Computed values

## SrPtGe (space group P213), holes
HSE06 + spin-orbit coupling results
thermoelectric power at 900 K and a carrier density of 1e+18 cm⁻³: 20 μV K⁻¹
thermoelectric power at 900 K and a carrier density of 1e+19 cm⁻³: 20 μV K⁻¹
thermoelectric power at 900 K and a carrier density of 1e+20 cm⁻³: 20 μV K⁻¹
thermoelectric power at 900 K and a carrier density of 1e+21 cm⁻³: 20 μV K⁻¹